Calculated properties

Compound, Space group, Case, Method, Result
Co2Sn3O8, R-3m, -, PBE+U, magnetic moment 0.00 μB per atom
Li2H2OS, Pm, -, r2SCAN+rVV10, average electron effective mass 0.75 m₀
HfZr3Ti2N6, Amm2, -, r²SCAN, ΔE_f -1.95 eV per atom
Mg6WTeO12, R-3, on the lattice of Mg6TeSeO12, PBE0@PBE, calculated smallest direct gap 6.172 eV